Calculated properties

Crystal & Space group & Functional & Formation energy [eV/atom] & expt. \\
\hline
Cs$_4$(O$_2$)$_3$ & P1 & r2SCAN & -1.03 & Cs2O3 (I-43d): formation enthalpy = -520.1 kJ/mol (298 K) \\
V5B2P & I4/mcm & r2SCAN & -0.93 & - \\
PaHCl$_2$ & P6$_3$/mmc & r²SCAN+rVV10 & -1.60 & - \\
K$_2$AlHF$_4$ & P4/mmm & r2SCAN & -2.87 & - \\